First-principles data

Within r²SCAN+U+rVV10 shifted to the HSE06 gap, MnBrCl2 (space group C2/m, No. 12) is found to have a long-wavelength index of refraction of 2.20, an electronic contribution to the dielectric constant of 4.85, a n at 589 nm of 2.65, a static electronic birefringence of 0.597, a birefringence at a wavelength of 589 nm of 1.069 and a direct absorption edge (α = 1 μm⁻¹) of 1.99 eV. Within r2SCAN, IrAcLiO5 (space group C2/c, No. 15) is found to have an E(VB) − E(VB−1) in the spin channel of the valence-band maximum of 0.02 eV.